First-principles data

According to HSE06, tin on the gallium site near the interface of a-Al2O3 on a-InGaZnO4 (2.5 Å into the amorphous InGaZnO4 from interface 1) (remark: one site in one model; shallow levels aren't counted) has a most stable charge state over the full EF range of the a-InGaZnO4 bandgap of 1 e.
According to HSE06, a-HfO2/a-InGaZnO4 interface with a nearby oxygen vacancy (4.1 Å into the amorphous InGaZnO4 from interface 2, at a site bonded to 1 Ga + 3 In) (remark: one site in one model; shallow levels aren't counted; the defect moves or rebonds away from this site; a nearby site is lower; a lower state of another sort isn't counted; a lower structure may be missing) has a most stable charge state over the full EF range of the a-InGaZnO4 bandgap of 2 e.